Computed values

r²SCAN+rVV10 run on free-standing slab model of the (110) surface of polar orthorhombic Pmn2_1 HfO2 containing 5 cation layers, hkl for a 3.4 × 5.1 × 3.8 Å cell, ε_biax = +1.5%, bare (remark: not checked against measurements) finished: in-plane σ_bulk parallel to the 7.34 Å cell edge at the same strain (σ > 0 in tension) = 5.75 GPa, bulk in-plane stress normal to the 7.34 Å cell axis at the film's strain (negative if compressive) = 5.20 GPa, magnitude of σxy in the identically strained bulk (x along the 7.34 Å cell edge, y in-plane) = 0.53 GPa, surface stress along the 7.34 Å cell edge (tensile positive) = 3.00 N/m, surface stress τ transverse to the 7.34 Å unit-cell edge (τ > 0 tensile) = 2.25 N/m, absolute in-plane shear surface stress parallel to the 7.34 Å cell edge = 0.77 N/m